DFT results

Formula, Space group, Method, Result
Cu2AlTeSe2, Cmc21, r²SCAN, per-atom electron population of the occupied Cu(3d) states 9.7; occupied Cu 3d band centre relative to EF -2.10 eV; per-atom electron population of the occupied Al(3p) states 1.8; per-atom electron population of the occupied Te(5s) states 1.7; occupied Te 5s band centre relative to EF -11.45 eV; per-atom electron population of the occupied Te(5p) states 4.5
SrAu2In2, Pnma, r²SCAN, per-atom electron population of the occupied Au(5d) states 9.7; occupied Au 5d band centre relative to EF -4.82 eV; per-atom electron population of the occupied In(5s) states 1.4; occupied In 5s band centre relative to EF -5.56 eV; per-atom electron population of the occupied In(5p) states 2.4; occupied In 5p band centre relative to EF -2.88 eV
TbRhGe, Pnma, r²SCAN, per-atom electron population of the occupied Tb(5d) states 2.1; occupied Tb 5d band centre relative to EF -2.55 eV; per-atom electron population of the occupied Rh(4d) states 8.3; occupied Rh 4d band centre relative to EF -2.70 eV; per-atom electron population of the occupied Ge(4s) states 1.3; occupied Ge 4s band centre relative to EF -9.18 eV
Y3AsO6, Cmc21, r²SCAN, per-atom electron population of the occupied O(2p) states 4.9; occupied O 2p band center relative to the valence band maximum -2.96 eV
TaNi4Pt, F-43m, r²SCAN, per-atom electron population of the occupied Ta(5d) states 4.0; occupied Ta 5d band centre relative to EF -3.23 eV; per-atom electron population of the occupied Ni(3d) states 8.8; occupied Ni 3d band centre relative to EF -2.17 eV; per-atom electron population of the occupied Pt(5d) states 9.0; occupied Pt 5d band centre relative to EF -3.77 eV
Au2GeTe2, P21/c, r2SCAN+rVV10, per-atom electron population of the occupied Au(5d) states 9.6; occupied Au 5d band center relative to the valence band maximum -4.45 eV; per-atom electron population of the occupied Ge(4s) states 1.8; occupied Ge 4s band center relative to the valence band maximum -7.70 eV; per-atom electron population of the occupied Ge(4p) states 2.4; occupied Ge 4p band center relative to the valence band maximum -3.67 eV
Li6Zr2O7, C2/c, r²SCAN, per-atom electron population of the occupied Zr(4d) states 1.9; occupied Zr 4d band center relative to the valence band maximum -2.84 eV; per-atom electron population of the occupied O(2p) states 5.2; occupied O 2p band center relative to the valence band maximum -1.67 eV
LaMg8Sb6, R-3, r2SCAN+rVV10, per-atom electron population of the occupied La(5d) states 2.2; per-atom electron population of the occupied La(4f) states 0.2; occupied La 4f band centre relative to EF -2.36 eV; per-atom electron population of the occupied Sb(5s) states 1.7; occupied Sb 5s band centre relative to EF -10.14 eV; per-atom electron population of the occupied Sb(5p) states 4.7